Calculated properties

When gaseous InMe2(NiPr2) (name: (diisopropylamido)dimethylindium) is calculated with ωB97X-D3(BJ), the ZPE is 7.268 eV. When gaseous ZrF(OH)3 (name: fluorotrihydroxozirconium) is calculated with ωB97X-D3(BJ), the ZPE is 1.050 eV, the lowest harmonic wavenumber ν̃_min is 82 cm^-1 and the max. harmonic vib. freq. is 4028 cm^-1. We ran ωB97X-D3(BJ) on gaseous YCl3(C2H4)⁻ (doublet, anion of: trichloro(ethylene)yttrium) and found that its ZPE is 1.451 eV. When gaseous HfF2(OH)⁺ (singlet, cation of: difluoro(hydroxo)hafnium) is calculated with ωB97X-D3(BJ), the ZPE is 0.467 eV, the lowest harmonic wavenumber ν̃_min is 119 cm^-1 and the max. harmonic vib. freq. is 3889 cm^-1. We ran ωB97X-D3(BJ) on gaseous ZnCl(NEtMe) (name: chloro(ethylmethylamido)zinc) and found that its ZPE is 3.036 eV. When gaseous ZnCl(NEtMe)⁺ (doublet, cation of: chloro(ethylmethylamido)zinc) is calculated with ωB97X-D3(BJ), the ZPE is 3.003 eV. When gaseous GeCl4⁻ (doublet, anion of: germanium tetrachloride) is calculated with ωB97X-D3(BJ), the ZPE is 0.113 eV, the lowest harmonic wavenumber ν̃_min is 71 cm^-1 and the max. harmonic vib. freq. is 370 cm^-1. When gaseous SiHF2I⁺ (doublet, cation of: difluoroiodosilane) is calculated with ωB97X-D3(BJ), the ZPE is 0.423 eV, the lowest harmonic wavenumber ν̃_min is 69 cm^-1 and the max. harmonic vib. freq. is 2398 cm^-1. When gaseous HI (name: hydrogen iodide) is calculated with ωB97X-D3(BJ), the ZPE is 0.148 eV and the harmonic vibrational frequency is 2390 cm^-1. We ran ωB97X-D3(BJ) on gaseous TiH3(SH)⁻ (doublet, anion of: trihydrido(sulfanyl)titanium) and found that its ZPE is 0.637 eV, its lowest harmonic wavenumber ν̃_min is 161 cm^-1 and its max. harmonic vib. freq. is 2708 cm^-1. When gaseous CoCp2 (name: bis(cyclopentadienyl)cobalt) is calculated with ωB97X-D3(BJ) (remark: a ground state's spin is unsure), the ZPE is 4.588 eV. When gaseous MgCl(NEt2)⁺ (doublet, cation of: chloro(diethylamido)magnesium) is calculated with ωB97X-D3(BJ), the ZPE is 3.763 eV. We ran ωB97X-D3(BJ) on gaseous VO2(OH)⁻ (doublet, anion of: hydroxodioxovanadium) and found that its ZPE is 0.507 eV, its lowest harmonic wavenumber ν̃_min is 114 cm^-1 and its max. harmonic vib. freq. is 3914 cm^-1. When gaseous ReCl3⁺ (quartet, cation of: rhenium trichloride) is calculated with ωB97X-D3(BJ), the ZPE is 0.110 eV. When gaseous GeMe(OMe)3⁺ (doublet, cation of: trimethoxy(methyl)germane) is calculated with ωB97X-D3(BJ), the ZPE is 4.388 eV. We ran ωB97X-D3(BJ) on gaseous AlH2(nPr)⁻ (doublet, anion of: dihydrido(propyl)aluminium) and found that its ZPE is 2.841 eV.